Simulation summary

- N on O's site with added H near the interface of amorphous Al2O3 on bixbyite In2O3(001), 7.2 Å into the bixbyite In2O3 from interface 1: r²SCAN (remark: one site in one model; one charge is only metastable; the passivant doesn't stay bonded at the defect; a nearby site is lower; a lower state of another sort isn't counted; includes a wider rearrangement of the stack; an unsure charge correction; its depth differs with its charge; the same calculation in HSE06 missed its lab check) +6/+5 transition level above the VBM of bixbyite In₂O₃ -0.02 eV